## Y2SeSTe (Imm2)
HSE06 results
crystallographic density Dx: 4.440 g/cc
average nearest-neighbor distance: 2.818 Å
average distance between Se and its 4 nearest neighbours: 2.808 Å
average distance between S and its 4 nearest neighbours: 2.767 Å

## orthorhombic Hg2Cd2SeTe3 (#38)
r2SCAN results
crystallographic density Dx: 6.682 g/cc
average nearest-neighbor distance: 2.755 Å
cell length a: 4.584 Å
lattice parameter b: 9.164 Å
lattice constant c: 12.87 Å
average distance from the Hg site to its 4 nearest neighbors: 2.808 Å

## hexagonal CoZn2Al6 (#189)
SevenNet-0 (machine-learned potential) results
remark: doubtful: it relaxed to a cell whose proportions differ from the given one's by over 8%
volume: 15.9 A^3/atom

## K2CuIrH6 (P-3m1), +1% biaxial strain in the (0001) plane
vdW-DF-cx results
ΔE vs. the undeformed cell: 0.479 meV per atom
mean in-plane stress σ∥ (positive = tensile): 0.556 GPa

## triclinic MgCdAg2Sc2Te6 (#1)
r2SCAN results
shear sound speed (polycrystalline): 1.347 km s⁻¹
Debye temperature from elastic constants: 139.7 K

## cubic Ge3Sn5 (#215)
HSE06 results
calculated E_gap: 0.00 eV

## SrAg5 (F-43m)
MS2 results
electronic DOS in a window of about ±0.2 eV centered on the Fermi energy: 0.466 states/eV per atom

## cubic Zr3Zn (#221)
r2SCAN results
remark: doubtful
avg. Fermi velocity vF: 2.707 10⁵ m/s

## tetragonal HfPtPd2 (#123)
MACE-MPA-0 (machine-learned potential) results
single-crystal elastic constant C44: 110.6 GPa
Poisson's ratio (Voigt–Reuss–Hill average): 0.298
polycrystalline P-wave velocity: 4.866 km s⁻¹
shear sound speed (polycrystalline): 2.611 km s⁻¹
Debye temperature from elastic constants: 343.1 K

## AgBC4N4 (P-43m), -2% uniaxial strain along [001]
r2SCAN results
calculated lowest direct bandgap: 4.666 eV

## tetragonal Ag4Cl3Br (#121), uniaxial [001] strain of +1.5%
r2SCAN results
ΔE vs. the undeformed cell: 0.031 meV per atom
uniaxial stress (tension positive): 0.024 GPa

## hexagonal Ti5Ta (#189)
RPA@r2SCAN results
remark: doubtful: it includes the strain energy of another functional's geometry
ΔEf: 0.07 eV per atom

## monoclinic K4PdPtS4 (#8)
HSE06 results
incompressibility: 37 GPa

## tetragonal Cu2HgSiS4 (#121)
r2SCAN results
crystallographic density Dx: 5.232 g/cc
average nearest-neighbor distance: 2.240 Å
cell length a: 5.467 Å
lattice constant c: 10.28 Å
average distance from the Si site to its 4 nearest neighbors: 2.148 Å
measured: Cu2HgSiS4 (wurtz-stannite, Pmn21): density = 5.218 g/cm³ (300 K, X-ray)

## Cs2NaLiZn2O4 (Cm)
AM05 results
ΔEf: -1.44 eV per atom

## monoclinic Cu3AsTe2Se2 (#5), [001] axis strained by +3%, remaining dimensions unchanged
HSEsol+SOC results
calculated E_gap: 0.00 eV

## monoclinic MgAuF4 (#14)
r2SCAN results
ΔEf: -2.31 eV per atom

## Mg3Zn3S2Se2Te2 (C2)
mBEEF results
electron band mass: 0.20 m₀

## monoclinic YSc2In3TeS5 (#8)
MACE-MPA-0 (machine-learned potential) results
remark: doubtful: the cell and its end members may not have kept one structure
E_mix (ref. YSc2In3Te6 and YSc2In3S6, both C2/m): 2.432 meV per atom

## CsLi2SbBr6 (R-3)
HSE06 results
calculated lowest direct bandgap: 3.735 eV

## monoclinic wolframite ScNbO4
MS-B86bl results
remark: doubtful: it includes the strain energy of another functional's geometry
ΔEf: -3.00 eV per atom

## monoclinic Cs3RbPb4Br12 (#6)
PBEsol results
electron band mass: 0.59 m₀

## tetragonal Rb2MgGeO4 (#82)
r2SCAN results
direction-averaged hole mass mh (harmonic mean): 2.493 m₀
highest zone-center phonon frequency of the computed cell: 809.3 1/cm

## orthorhombic Cd3SSeTe (#44)
PBEsol results
incompressibility: 51 GPa